Within HSE06 on r²SCAN+rVV10 geometries, SrTiO3 (perovskite, 8 f.u. cell, 4 Y in place of Sr, 4 Al in place of Ti) (one quasi-random cell, stress-free) (remark: not checked against measurements) is found to have an energy with respect to 0.5 SrTiO3 + 0.5 YAlO3 in their perovskite phases of 233.4 meV per formula unit.